Within r2SCAN meta-GGA, a Ga atom (bonded to 5 O; 2.23 Å from the defect) at an O vacancy holding one H (charge -1; as H on metal; the missing O was bonded to 1 In, 1 Ga and 2 Zn; nearest metals Zn at 1.6 Å, Zn at 1.9 Å, Ga at 2.2 Å, In at 2.6 Å and Ga at 3.0 Å) in a-InGaZnO4 (cooling rate 3 K/ps) (remark: such values missed their lab check; a learned potential made the glass; metals trap two of the electrons, and in HSE06 such forms are almost never as stable as charge +1) is found to have a nuclear quadrupole coupling constant C_Q of ⁷¹Ga of 21.3 MHz and an asymmetry parameter of the nuclear quadrupole interaction of 0.08.